{"compound": "Cu5Pt5Y2", "space_group": "Pmmm, #47", "method": "r²SCAN", "states at the Fermi level [per eV per atom]": 0.32}
{"compound": "Ti3MnCu2Se8", "space_group": "R-3m, #166", "method": "r²SCAN", "states at the Fermi level [per eV per atom]": 0.28}
{"compound": "Ga3RuZr3Ge2", "space_group": "P-62m, #189", "method": "r²SCAN", "states at the Fermi level [per eV per atom]": 0.59}
{"compound": "ThPSe", "space_group": "P4/nmm, #129", "method": "r²SCAN", "states at the Fermi level [per eV per atom]": 0.20}
{"compound": "Ni2Rh2GeSi", "space_group": "Pmc21", "method": "r²SCAN", "states at the Fermi level [per eV per atom]": 0.65}
{"compound": "Zr2Ti2GaC3", "space_group": "P63/mmc", "method": "r²SCAN", "states at the Fermi level [per eV per atom]": 0.20}
{"compound": "PtIr2Mg3Y2La", "space_group": "Amm2, #38", "method": "r²SCAN", "states at the Fermi level [per eV per atom]": 0.50}
{"compound": "Rb3La2PaSe6", "space_group": "C2/m", "method": "r²SCAN+rVV10", "states at the Fermi level [per eV per atom]": 0.49}
{"compound": "Ni4La3", "space_group": "Immm, #71", "method": "r²SCAN", "states at the Fermi level [per eV per atom]": 0.82}
{"compound": "HfLa3", "space_group": "I4/mmm, #139", "method": "r²SCAN", "states at the Fermi level [per eV per atom]": 1.21}
{"compound": "NiZr4Ge", "space_group": "P4/mcc, #124", "method": "r²SCAN", "states at the Fermi level [per eV per atom]": 0.86}
{"compound": "Sn4As3Se", "space_group": "C2/m, #12", "method": "r²SCAN+rVV10", "states at the Fermi level [per eV per atom]": 0.45}
{"compound": "CuIr2Ge", "space_group": "Fm-3m, #225", "method": "r²SCAN", "states at the Fermi level [per eV per atom]": 0.30}
{"compound": "La3N2", "space_group": "P-3m1, #164", "method": "r²SCAN+rVV10", "states at the Fermi level [per eV per atom]": 0.47}
{"compound": "PtNi4Ti", "space_group": "P6/mmm, #191", "method": "r²SCAN", "states at the Fermi level [per eV per atom]": 0.60}
{"compound": "In2Y2Ca", "space_group": "P4/mbm, #127", "method": "r²SCAN", "states at the Fermi level [per eV per atom]": 0.55}
{"compound": "ZnHf4", "space_group": "I4/mmm, #139", "method": "r²SCAN", "states at the Fermi level [per eV per atom]": 1.02}
{"compound": "FeMnB", "space_group": "Pnma, #62", "method": "r²SCAN", "states at the Fermi level [per eV per atom]": 0.37}
{"compound": "CrRb2Br6", "space_group": "Fm-3m, #225", "method": "r²SCAN+U+rVV10", "states at the Fermi level [per eV per atom]": 0.85}
{"compound": "Ir2V3Nb3", "space_group": "Pmm2, #25", "method": "r²SCAN", "states at the Fermi level [per eV per atom]": 0.57}
{"compound": "CoTiAs", "space_group": "Pnma, #62", "method": "r²SCAN", "states at the Fermi level [per eV per atom]": 0.19}
{"compound": "Ga3ZnY", "space_group": "C2, #5", "method": "r²SCAN", "states at the Fermi level [per eV per atom]": 0.22}
{"compound": "1T-palladium diselenide", "method": "r²SCAN+rVV10", "states at the Fermi level [per eV per atom]": 0.39}
{"compound": "Pd7SnTe2", "space_group": "I4/mmm", "method": "r²SCAN", "states at the Fermi level [per eV per atom]": 0.46}